Relaxed structures from a DFT study of an adlayer of acac on Al/Cu-terminated η2-CuAl(001) (axes b < c < a)

They can include metastable forms and reference structures, such as a clean host or a free molecule. Learned potentials proposed many of the starting structures, and made any amorphous part.

A slab (Al60C30Cu55H42O12), relaxed in rev-vdW-DF2 with the first 80 atoms held:
199
Lattice="11.861 0 0 -5.7262 10.3872 0 0 0 30" pbc="T T F"
Al 3.222 1.439 6
Cu 5.719 1.651 6.026
Al -0.295 3.516 6
Cu 2.202 3.728 6.026
Al 8.048 5.594 6
Cu -1.315 5.806 6.026
Al 4.531 7.671 6
Cu 7.028 7.883 6.026
Al 1.013 9.749 6
Cu 3.511 9.961 6.026
Al 8.217 1.863 6.053
Al 4.699 3.94 6.053
Al 1.182 6.018 6.053
Al -2.335 8.095 6.053
Al 6.008 10.173 6.053
Cu 1.074 1.818 7.314
Cu 9.417 3.895 7.314
Cu 5.9 5.973 7.314
Cu 2.382 8.05 7.314
Cu -1.135 10.128 7.314
Cu 10.333 1.429 7.399
Cu 6.815 3.507 7.399
Cu 3.298 5.584 7.399
Cu -0.219 7.662 7.399
Cu -3.737 9.739 7.399
Al 5.745 1.694 8.638
Al 2.228 3.772 8.638
Al -1.29 5.849 8.638
Al 7.054 7.926 8.638
Al 3.536 10.004 8.638
Al 2.954 0.985 8.86
Al -0.563 3.063 8.86
Al 7.78 5.14 8.86
Al 4.263 7.217 8.86
Al 0.745 9.295 8.86
Al 0.163 0.276 9.083
Al 8.507 2.353 9.083
Al 4.989 4.431 9.083
Al 1.472 6.508 9.083
Al -2.046 8.586 9.083
Cu 7.436 0.541 10.321
Cu 3.919 2.618 10.321
Cu 0.401 4.696 10.321
Cu -3.116 6.773 10.321
Cu 5.227 8.851 10.321
Cu 4.834 0.152 10.406
Cu 1.317 2.229 10.406
Cu -2.201 4.307 10.406
Cu 6.143 6.384 10.406
Cu 2.625 8.462 10.406
Al 9.552 0.107 11.668
Cu 0.189 0.319 11.694
Al 2.686 0.531 11.72
Al 6.035 2.185 11.668
Cu 8.532 2.397 11.694
Al -0.832 2.608 11.72
Al 2.517 4.262 11.668
Cu 5.015 4.474 11.694
Al 7.512 4.686 11.72
Al -1 6.34 11.668
Cu 1.497 6.551 11.694
Al 3.995 6.763 11.72
Al -4.518 8.417 11.668
Cu -2.02 8.629 11.694
Al 0.477 8.841 11.72
Cu 7.404 0.486 12.982
Cu 3.886 2.564 12.982
Cu 0.369 4.641 12.982
Cu -3.148 6.718 12.982
Cu 5.195 8.796 12.982
Cu 4.802 0.097 13.067
Cu 1.284 2.175 13.067
Cu -2.233 4.252 13.067
Cu 6.111 6.33 13.067
Cu 2.593 8.407 13.067
Al 0.214 0.362 14.305
Al 8.557 2.44 14.305
Al 5.04 4.517 14.305
Al 1.523 6.595 14.305
Al -1.995 8.672 14.305
Al 5.836 1.706 14.595
Al -1.314 5.917 14.591
Al 7.088 7.972 14.645
Al 3.564 10.085 14.568
Al -0.595 3.094 14.681
Al 7.751 5.162 14.687
Al 4.28 7.319 14.679
Al 0.803 9.302 14.681
Al 3.023 1.009 14.772
Al 2.132 3.631 14.8
Cu 3.227 5.468 15.775
Cu 10.303 1.302 16.095
Cu 4.265 2.976 16.103
Cu 6.905 3.27 16.138
Cu 0.579 5.191 16.09
Cu -0.278 7.545 16.051
Cu -3.881 9.725 16.146
Cu 5.452 9.294 16.174
Cu 7.83 0.975 16.251
Cu -2.842 7.311 16.277
Al -1.524 9.627 16.798
Cu 2.164 2.049 16.928
Al 5.508 5.105 16.874
Cu -0.2 3.14 17.125
Cu 8.147 5.195 17.084
Cu 4.451 7.351 17.089
Cu 0.884 9.512 17.13
Al 5.708 1.431 17.612
Al 9.106 2.922 17.57
Al 1.714 7.191 17.56
Al 0.274 0.682 17.704
Al -1.334 5.443 17.702
Al 6.852 7.703 17.697
Al 3.382 9.643 17.683
O 2.724 5.654 18.141
Al 1.676 4.138 18.299
C 4.054 6.07 18.604
O 6.93 6.202 18.84
C 4.923 4.906 18.92
H -2.79 7.678 18.909
H 3.491 0.132 18.956
H -1.171 8.311 19.122
H 2.897 1.764 19.182
O 9.059 2.21 19.248
O 0.957 7.362 19.239
O 6.869 8.761 19.23
H 4.474 4.003 19.349
C 6.237 5.162 19.283
O 0.141 1.064 19.488
O 5.626 1.598 19.453
O 3.651 9.744 19.495
O -1.241 5.674 19.552
C 3.358 0.911 19.725
C -2.036 7.903 19.677
C 4.01 6.918 19.839
H 3.194 7.629 19.807
H 4.923 7.512 19.877
H 8.049 4.445 19.989
H 6.718 3.228 20.094
O 1.654 4.36 20.108
C 6.989 4.284 20.181
C 4.662 1.312 20.309
C -1.612 6.646 20.354
H -2.419 8.66 20.368
H 2.666 0.539 20.482
C 9.221 2.157 20.52
C 1.025 7.442 20.527
C 6.908 8.736 20.53
H 1.234 9.582 20.564
C 0.387 0.802 20.723
H -1.951 4.172 20.76
H 3.954 6.309 20.759
C 3.597 10.057 20.756
H 7.809 6.793 20.911
H -0.369 9.021 20.971
C 0.693 8.793 21.108
C 9.216 0.955 21.236
H 0.161 2.885 21.237
H 6.774 4.576 21.225
C 1.85 5.089 21.158
C -5.072 9.918 21.248
C 7.068 7.473 21.333
C 9.495 3.354 21.35
C 1.458 6.42 21.373
H 6.118 6.918 21.381
C 4.728 1.349 21.693
C 0.516 1.949 21.667
C -1.654 6.641 21.746
H 3.063 8.163 21.721
H 4.762 8.595 21.84
C 3.746 9.005 21.836
H 1.588 2.066 21.895
H 3.25 3.629 21.903
H 8.576 3.659 21.867
H -1.668 3.095 22.147
H -2.106 7.555 22.138
H 3.805 1.012 22.174
H 0.913 8.859 22.181
H 9.224 1.075 22.316
O 6.879 2.17 22.331
C 2.604 4.432 22.286
H -4.958 9.864 22.331
H 1.555 6.719 22.419
H 7.353 7.727 22.363
H 0.008 1.746 22.621
C 5.773 1.7 22.624
O -0.403 4.82 22.693
H 3.218 5.167 22.827
C -1.162 5.795 22.806
H 3.567 9.467 22.815
H 1.884 4.01 23.004
C 5.428 1.453 24.091
C -1.58 6.24 24.205
H 5.26 0.378 24.27
H -2.673 6.356 24.276
H 4.498 1.973 24.371
H -1.133 7.219 24.445
H 6.25 1.803 24.725
H -1.241 5.502 24.942

A slab (Al60C30Cu55H42O12), relaxed in rev-vdW-DF2 with the first 80 atoms held:
199
Lattice="11.861 0 0 -5.7262 10.3872 0 0 0 30" pbc="T T F"
Al 3.222 1.439 6
Cu 5.719 1.651 6.026
Al -0.295 3.516 6
Cu 2.202 3.728 6.026
Al 8.048 5.594 6
Cu -1.315 5.806 6.026
Al 4.531 7.671 6
Cu 7.028 7.883 6.026
Al 1.013 9.749 6
Cu 3.511 9.961 6.026
Al 8.217 1.863 6.053
Al 4.699 3.94 6.053
Al 1.182 6.018 6.053
Al -2.335 8.095 6.053
Al 6.008 10.173 6.053
Cu 1.074 1.818 7.314
Cu 9.417 3.895 7.314
Cu 5.9 5.973 7.314
Cu 2.382 8.05 7.314
Cu -1.135 10.128 7.314
Cu 10.333 1.429 7.399
Cu 6.815 3.507 7.399
Cu 3.298 5.584 7.399
Cu -0.219 7.662 7.399
Cu -3.737 9.739 7.399
Al 5.745 1.694 8.638
Al 2.228 3.772 8.638
Al -1.29 5.849 8.638
Al 7.054 7.926 8.638
Al 3.536 10.004 8.638
Al 2.954 0.985 8.86
Al -0.563 3.063 8.86
Al 7.78 5.14 8.86
Al 4.263 7.217 8.86
Al 0.745 9.295 8.86
Al 0.163 0.276 9.083
Al 8.507 2.353 9.083
Al 4.989 4.431 9.083
Al 1.472 6.508 9.083
Al -2.046 8.586 9.083
Cu 7.436 0.541 10.321
Cu 3.919 2.618 10.321
Cu 0.401 4.696 10.321
Cu -3.116 6.773 10.321
Cu 5.227 8.851 10.321
Cu 4.834 0.152 10.406
Cu 1.317 2.229 10.406
Cu -2.201 4.307 10.406
Cu 6.143 6.384 10.406
Cu 2.625 8.462 10.406
Al 9.552 0.107 11.668
Cu 0.189 0.319 11.694
Al 2.686 0.531 11.72
Al 6.035 2.185 11.668
Cu 8.532 2.397 11.694
Al -0.832 2.608 11.72
Al 2.517 4.262 11.668
Cu 5.015 4.474 11.694
Al 7.512 4.686 11.72
Al -1 6.34 11.668
Cu 1.497 6.551 11.694
Al 3.995 6.763 11.72
Al -4.518 8.417 11.668
Cu -2.02 8.629 11.694
Al 0.477 8.841 11.72
Cu 7.404 0.486 12.982
Cu 3.886 2.564 12.982
Cu 0.369 4.641 12.982
Cu -3.148 6.718 12.982
Cu 5.195 8.796 12.982
Cu 4.802 0.097 13.067
Cu 1.284 2.175 13.067
Cu -2.233 4.252 13.067
Cu 6.111 6.33 13.067
Cu 2.593 8.407 13.067
Al 0.214 0.362 14.305
Al 8.557 2.44 14.305
Al 5.04 4.517 14.305
Al 1.523 6.595 14.305
Al -1.995 8.672 14.305
Al 5.832 1.835 14.499
Al -1.22 5.957 14.463
Al 7.104 7.939 14.524
Al 3.54 10.088 14.6
Al -0.592 3.08 14.68
Al 7.813 5.159 14.705
Al 4.358 7.228 14.748
Al 2.14 3.708 14.753
Al 0.637 9.533 14.859
Al 3.107 1.047 14.95
Cu 2.313 8.171 15.943
Cu -3.882 9.611 15.92
Cu 4.168 3.093 16.049
Cu 3.235 5.466 15.962
Cu -0.271 7.559 16.003
Cu 6.743 3.373 16.122
Cu 5.483 9.163 16.06
Cu 10.356 1.271 16.188
Cu 0.724 5.199 16.239
Cu -2.868 7.284 16.226
Cu 7.747 0.998 16.305
Cu 5.33 1.048 16.785
Al -1.706 9.437 17.009
Cu -0.377 3.234 17.1
Al -1.533 5.404 17.096
Cu 7.871 5.305 17.174
Al 8.94 3.035 17.378
Al 5.386 5.112 17.398
Cu 4.176 7.341 17.409
Al 6.79 7.588 17.467
Al 3.555 9.763 17.456
Al 1.79 6.762 17.933
H 2.163 2.365 18.153
Al 0.985 10.021 18.24
O 0.634 0.375 18.739
H 3.656 1.629 18.826
O 0.771 8.184 18.8
H 3.769 4.25 18.914
H -1.793 7.154 18.91
Al -0.807 1.502 18.988
C 2.576 1.769 18.985
C 1.874 0.45 19.074
O 9.358 2.539 19.143
O 7.122 7.992 19.225
H 5.748 2.705 19.27
C 4.447 5.034 19.289
C 3.779 6.371 19.292
H -0.607 5.897 19.357
O 2.198 6.052 19.591
C -1.05 6.857 19.689
C -3.203 9.742 19.681
H 7.995 4.689 19.793
H 2.42 2.345 19.913
C -0.073 7.937 19.855
O 6.733 0.228 19.982
C -3.882 8.547 20.006
O 10.214 0.269 20.115
H 5.203 7.692 20.184
H -2.28 9.97 20.221
C 5.57 3.05 20.303
C 4.166 7.374 20.344
H 3.526 8.263 20.26
O -0.063 2.45 20.422
C 8.99 2.885 20.394
C 5.275 4.533 20.38
C 8.634 4.3 20.609
H -2.292 4.881 20.58
H -1.579 6.675 20.625
H 4.697 2.496 20.683
H 6.44 2.796 20.915
C -0.089 8.761 20.963
C 0.493 10.027 21.037
C 9.597 0.647 21.21
O 5.756 5.209 21.305
Al 1.743 5.662 21.254
H -3.744 6.806 21.27
H 0.367 0.012 21.394
C 9.066 1.937 21.389
H 4.12 6.963 21.367
C -3.733 7.9 21.352
O 0.101 5.075 21.48
H 8.118 4.46 21.565
C 0.131 2.143 21.67
H -0.647 8.406 21.831
H 1.826 0.866 21.922
O 2.818 4.407 21.947
H 7.234 8.163 21.947
H -2.849 8.261 21.894
C 0.728 0.819 22.045
H 2.851 9.357 22.08
C 6.124 0.405 22.321
H 5.194 0.997 22.343
H 4.601 9.357 22.344
C 3.718 10.012 22.288
H 6.955 1.11 22.427
H 8.75 2.232 22.39
O 1.906 6.933 22.526
C -0.292 4.429 22.579
C -0.146 3.066 22.713
H 0.524 0.578 23.099
H 5.048 3.29 23.083
C 3.272 4.436 23.175
H 0.379 10.106 23.181
H 9.277 0.113 23.26
H 3.561 2.325 23.276
H -1.869 5.693 23.257
C 4.071 3.249 23.593
C -0.919 5.28 23.641
H -0.295 2.643 23.709
C 2.397 6.691 23.721
H -0.279 6.139 23.893
C 3.057 5.507 24.054
H 2.72 8.693 24.412
H -1.137 4.704 24.55
H 4.238 3.226 24.677
C 2.196 7.778 24.729
H 1.126 8.036 24.796
H 3.452 5.413 25.064
H 2.558 7.485 25.722

A slab (Al60C30Cu55H42O12), relaxed in rev-vdW-DF2 with the first 80 atoms held:
199
Lattice="11.861 0 0 -5.7262 10.3872 0 0 0 30" pbc="T T F"
Al 3.222 1.439 6
Cu 5.719 1.651 6.026
Al -0.295 3.516 6
Cu 2.202 3.728 6.026
Al 8.048 5.594 6
Cu -1.315 5.806 6.026
Al 4.531 7.671 6
Cu 7.028 7.883 6.026
Al 1.013 9.749 6
Cu 3.511 9.961 6.026
Al 8.217 1.863 6.053
Al 4.699 3.94 6.053
Al 1.182 6.018 6.053
Al -2.335 8.095 6.053
Al 6.008 10.173 6.053
Cu 1.074 1.818 7.314
Cu 9.417 3.895 7.314
Cu 5.9 5.973 7.314
Cu 2.382 8.05 7.314
Cu -1.135 10.128 7.314
Cu 10.333 1.429 7.399
Cu 6.815 3.507 7.399
Cu 3.298 5.584 7.399
Cu -0.219 7.662 7.399
Cu -3.737 9.739 7.399
Al 5.745 1.694 8.638
Al 2.228 3.772 8.638
Al -1.29 5.849 8.638
Al 7.054 7.926 8.638
Al 3.536 10.004 8.638
Al 2.954 0.985 8.86
Al -0.563 3.063 8.86
Al 7.78 5.14 8.86
Al 4.263 7.217 8.86
Al 0.745 9.295 8.86
Al 0.163 0.276 9.083
Al 8.507 2.353 9.083
Al 4.989 4.431 9.083
Al 1.472 6.508 9.083
Al -2.046 8.586 9.083
Cu 7.436 0.541 10.321
Cu 3.919 2.618 10.321
Cu 0.401 4.696 10.321
Cu -3.116 6.773 10.321
Cu 5.227 8.851 10.321
Cu 4.834 0.152 10.406
Cu 1.317 2.229 10.406
Cu -2.201 4.307 10.406
Cu 6.143 6.384 10.406
Cu 2.625 8.462 10.406
Al 9.552 0.107 11.668
Cu 0.189 0.319 11.694
Al 2.686 0.531 11.72
Al 6.035 2.185 11.668
Cu 8.532 2.397 11.694
Al -0.832 2.608 11.72
Al 2.517 4.262 11.668
Cu 5.015 4.474 11.694
Al 7.512 4.686 11.72
Al -1 6.34 11.668
Cu 1.497 6.551 11.694
Al 3.995 6.763 11.72
Al -4.518 8.417 11.668
Cu -2.02 8.629 11.694
Al 0.477 8.841 11.72
Cu 7.404 0.486 12.982
Cu 3.886 2.564 12.982
Cu 0.369 4.641 12.982
Cu -3.148 6.718 12.982
Cu 5.195 8.796 12.982
Cu 4.802 0.097 13.067
Cu 1.284 2.175 13.067
Cu -2.233 4.252 13.067
Cu 6.111 6.33 13.067
Cu 2.593 8.407 13.067
Al 0.214 0.362 14.305
Al 8.557 2.44 14.305
Al 5.04 4.517 14.305
Al 1.523 6.595 14.305
Al -1.995 8.672 14.305
Al 2.242 3.822 14.518
Al 5.786 1.69 14.59
Al -1.278 5.907 14.575
Al 7.09 7.979 14.565
Al 3.572 10.072 14.55
Al -0.529 3.11 14.74
Al 7.785 5.183 14.747
Al 4.287 7.309 14.721
Al 0.781 9.293 14.669
Al 2.943 1.087 14.898
Cu 3.227 5.473 15.836
Cu 4.211 2.955 16.039
Cu 7.787 0.952 16.132
Cu 10.272 1.312 16.059
Cu 6.82 3.31 16.074
Cu 0.586 5.156 16.117
Cu -0.268 7.519 16.077
Cu -3.857 9.631 16.079
Cu -2.846 7.217 16.231
Cu 5.429 9.276 16.174
Cu 1.814 2.731 16.674
Al -1.514 9.618 16.803
Al 5.366 4.967 17.131
Cu 0.923 9.478 17.112
Cu 4.492 7.279 17.181
Cu -0.46 3.257 17.262
Cu 7.812 5.328 17.256
Al 8.925 2.996 17.414
Al 0.402 0.805 17.462
Al 5.78 1.394 17.574
Al 1.748 7.225 17.618
Al 6.904 7.767 17.564
Al -1.532 5.529 17.661
Al 3.397 9.68 17.676
O 2.67 5.63 18.232
H 3.368 1.965 18.418
Al 1.312 4.421 18.552
C 4.031 5.916 18.712
H -2.666 8.012 18.842
O 8.722 2.069 18.972
C 4.707 4.574 19.015
H 2.914 0.383 19.053
H -0.989 8.459 19.125
O 0.231 0.633 19.243
O 0.987 7.146 19.348
O 6.934 8.213 19.323
C 3.251 1.391 19.354
O 5.644 1.482 19.423
H 3.971 3.861 19.405
O 6.932 5.266 19.377
O -1.407 5.813 19.486
O 3.672 9.745 19.478
C -1.914 8.134 19.635
C 5.903 4.667 19.814
H 3.398 7.645 19.842
H 2.457 1.856 19.949
C 4.058 6.784 19.935
H 5.068 7.184 20.033
C 4.535 1.334 20.117
C 8.892 2.205 20.241
H 8.425 4.295 20.292
O 1.515 4.378 20.334
C -1.654 6.817 20.289
H -2.235 8.914 20.335
H 1.256 9.531 20.293
C 0.491 0.536 20.496
C 1.084 7.41 20.606
C 7.069 8.459 20.581
C 3.604 10.181 20.703
H -0.112 2.585 20.816
C 9.011 3.546 20.833
H -1.796 3.861 20.759
H 3.812 6.218 20.849
C 0.849 8.826 21.032
C 9.069 1.097 21.076
H 7.65 6.461 21.134
H -0.226 9.033 21.075
C -4.804 9.748 21.119
H 6.366 3.049 21.166
C 5.94 4.065 21.186
C 0.304 1.74 21.369
C 1.665 5.081 21.419
C 4.42 1.09 21.477
H 4.933 3.988 21.612
C 1.426 6.447 21.567
C 7.121 7.318 21.556
C -1.668 6.781 21.678
H 3.389 0.905 21.794
H 1.278 2.039 21.782
H 6.581 4.66 21.848
H 6.092 6.993 21.785
H 3.304 8.292 21.751
H 4.939 8.939 21.841
C 3.879 9.218 21.836
H 8.764 3.531 21.902
H 1.258 9.043 22.025
H 9.058 1.307 22.142
H -1.979 7.731 22.12
H -0.347 1.512 22.225
H -4.656 9.816 22.199
H 2.891 3.54 22.28
O 6.588 1.323 22.445
O -0.771 4.696 22.441
C 5.401 0.978 22.528
H 7.581 7.633 22.501
C 2.195 4.325 22.607
H 1.524 6.82 22.588
C -1.324 5.787 22.659
H 3.641 9.695 22.795
H 1.351 3.853 23.133
H 2.705 4.996 23.312
H -0.99 9.672 23.695
C 4.889 0.369 23.83
H 3.919 0.798 24.128
C -1.593 6.191 24.105
H -2.569 6.685 24.225
H -0.822 6.909 24.436
H 5.626 0.526 24.627
H -1.541 5.306 24.749
